DFT results

According to MS-B86bl, a 2D form of rhombohedral Ag2TcBr6 [R-3, rhombohedral] (thickness of 2 layers) has an electronic density of states near the Fermi level (within about 0.2 eV) of 1.115 states/eV per atom.
According to r²SCAN, a Cd substitutional on Ag (Cd(Ag)) in tetragonal Ag2HgO4 [I41/a, tetragonal] (substituted fraction x = 1/8) has a net magnetic moment of the simulation cell (spin only) of 1 Bohr magnetons and a largest atomic spin magnetic moment of 0.203 Bohr magnetons.
According to vdW-DF3-opt2, the (10-10) surface plane of rhombohedral Ag3Cu [R-3m, rhombohedral] (8.1 Å slab) (remark: doubtful: it includes the strain energy of another functional's geometry) has a γ_surf of 1.17 J/m².
At the GGA-PBEsol level, Sn substituting for Al (next to 4 P) in Ga3Al2P4Sb [Cm] (1 in 6) shows a ΔE_sub of 1.88 eV.
At the r²SCAN+D4 level, the (11-20) surface plane of hexagonal BaCdOPo [P63mc, hexagonal] (11.1 Å slab) (remark: doubtful: it includes the strain energy of another functional's geometry) shows a γ_surf of 0.39 J/m².
According to vdW-DF2, a 2D form of orthorhombic Ni2BiS [Pmma, orthorhombic] (1L nanosheet) (remark: doubtful: it includes the strain energy of another functional's geometry) has an E_form of -0.04 eV atom⁻¹.
According to MACE-MPA-0 (machine-learned potential), monoclinic Mn3Ga2Al [P2/m, monoclinic] (remark: doubtful: it relaxed to a cell whose proportions differ from the given one's by over 8%) has a mean atomic volume of 13.6 Å³ per atom.
According to GGA-PBEsol, the (100) surface plane of monoclinic TaMo [C2/m, monoclinic] (15.9 Å slab) has a WF of 4.02 eV.
According to r²SCAN+SOC, cubic TaPtIn [F-43m, cubic] has a mean atomic volume of 20.0 Å³ per atom.
According to HISS, a 2D form of monoclinic Zr2Sn3S5Se5 [Cm, monoclinic] (1L nanosheet) has a valence band maximum below the vacuum level of 6.97 eV.
At the r²SCAN level, a neutral vacancy on the Al sublattice (V(Al)) in NiAs-type AlP (cell size N_atoms = 72) shows an electronic density of states near the Fermi level (within about 0.4 eV) of 0.239 states/eV per atom.
According to HSE, the (10-10) surface of BaMgAu2Zn2 [P-3m1] (11.7 Å film) (remark: doubtful) has an electronic density of states near the Fermi level (within about 0.2 eV) of 0.374 states/eV per atom.
At the DFT-LDA level, the (110) surface of MnGa2O4 [C2/m] (11.5 Å film) (remark: not the ground state) shows a magnetic moment of 0.71 μ_B/atom.
According to GGA-PBEsol, a Zn substitutional on Al (Zn(Al)) in rhombohedral Mg3Ag4Al [R-3m, rhombohedral] (substituted fraction x = 1/4) has a ΔE_sub of 0.20 eV.
At the HSE level, a neutral vacancy on the Pd sublattice (V(Pd)) (5-fold site) in tetragonal Y2Pd3RhGe4 [P-4m2, tetragonal] (cell size N_atoms = 40) shows an electronic density of states near the Fermi level (within about 0.4 eV) of 0.386 states/eV per atom.
According to optB88-vdW, orthorhombic TaRuSi [Pnma, orthorhombic] (remark: doubtful: it includes the strain energy of another functional's geometry) has an E_form of -0.54 eV atom⁻¹.
According to r²SCAN, the (10-10) surface of BaMg2FeH8 [P-3m1] (3.9 Å film) has a valence band maximum below the vacuum level of 3.78 eV.
At the r²SCAN+D3(BJ) level, a Se substitutional on Te (Se(Te)) in tetragonal ScSbTe [I4/mmm, tetragonal] (substituted fraction x = 1/10) shows a ΔE_sub of -0.49 eV.
According to HSE, the (110) surface plane of tetragonal Ir4Co5 [I4/mmm, tetragonal] (11.0 Å slab) (remark: doubtful: the run may have ended in a false, metastable or unconverged electronic or spin state) has a WF of 4.42 eV.
According to r²SCAN, the (001) surface of Fe2Pd7 [Fmmm] (11.6 Å film) has a γ_surf of 1.87 J/m².
According to GGA-PBEsol, the (001) surface plane of orthorhombic RbSrCl3 [Pnma, orthorhombic] (11.4 Å slab) has a calculated minimum direct energy gap of 4.698 eV.
According to GGA-PBEsol, orthorhombic TiNb2Ru6Al3 [Immm, orthorhombic] has a mean atomic volume of 14.1 Å³ per atom.
At the DFT-LDA level, monoclinic TiAu4 [C2/m, monoclinic] shows an electronic density of states near the Fermi level (within about 0.4 eV) of 0.739 states/eV per atom.
At the GGA-PBEsol level, the (110) surface of Mg2CuAl [P4mm] (8.5 Å film) shows a γ_surf of 0.93 J/m².
At the sX-LDA level, rhombohedral RbAlSbH [R3m, rhombohedral] shows a calculated energy gap of 1.98 eV.
According to r²SCAN, CaZnIn4 [Cmcm] has an E_form of -0.27 eV atom⁻¹.
At the PBEsol+D4 level, the (001) surface plane of B1 NpS (13.5 Å slab) shows an electronic density of states near the Fermi level (within about 0.2 eV) of 3.195 states/eV per atom, a spin polarisation of the electronic states near the Fermi level of 85.54 % and a largest atomic spin magnetic moment of 3.378 Bohr magnetons.
According to r²SCAN+rVV10, the (110) surface plane of tetragonal Ti2TaFe [P4/mmm, tetragonal] (6.3 Å slab) has a γ_surf of 2.63 J/m².
At the mBEEF level, a film with its surfaces parallel to the (10-11) planes of CoPt4 (thickness ≈ 7 Å, indexed as {733} in the underlying cubic cell, Ir substituted for the outermost Pt) shows a WF of 5.65 eV.
At the GGA-PBEsol level, Mn substituting for Nb (4-fold site) in Nb5Si3 [Fmmm] (1 in 20) shows an electronic density of states near the Fermi level (within about 0.4 eV) of 0.456 states/eV per atom, a spin polarisation of the electronic states near the Fermi level of 4.02 %, a net magnetic moment of the simulation cell (spin only) of 2.214 Bohr magnetons and a largest atomic spin magnetic moment of 2.148 Bohr magnetons.
At the mBEEF level, a neutral Ir self-interstitial (Ir(i)) in tetragonal ordered LaIr2As0.5P1.5 [P-4m2, tetragonal] (cell size N_atoms = 30) shows an electronic density of states near the Fermi level (within about 0.4 eV) of 0.399 states/eV per atom.
According to GGA-PBEsol, cubic Y3PbC [Pm-3m, cubic] has an electronic density of states near the Fermi level (within about 0.4 eV) of 0.439 states/eV per atom, a shear modulus (VRH average) of 63.96 GPa, a Hill Young's modulus E_H of 153.2 GPa, a second-order elastic constant C11 of 185.1 GPa, a second-order elastic constant C12 of 34.18 GPa and a second-order elastic constant C44 of 57.26 GPa.